Calculated properties

PET-OMat-S (machine-learned potential) gives Ta2WMo3C3N3 (P31m, no. 157) an elastic constant C44 of 162.1 GPa, a highest zone-centre vibration of the computed cell of 690.9 cm⁻¹, a Poisson's ratio (Hill average) of 0.288, a longitudinal speed of sound in a polycrystal of 6.720 km/s, a transverse speed of sound in a polycrystal of 3.665 km/s and an elastic Debye temperature of 557.3 K. PET-OMAD-S (machine-learned potential) gives a (110)-oriented Rb3BrI2 surface (P4/mmm, no. 123) (6.0 Å thick film) a surface energy of 0.13 J/m2. r²SCAN gives a (100)-oriented N-melilite La2Si3N4O3 surface (7.8 Å thick film) (remark: doubtful: it includes the strain energy of another functional's geometry) a surface energy of 2.32 J/m2. HSEsol predicts that a (11-20)-oriented Cr2SbTe surface (P-6m2, no. 187) (4.0 Å thick film) (remark: doubtful: this k-mesh is coarse for a metal) has a work function of 4.93 eV.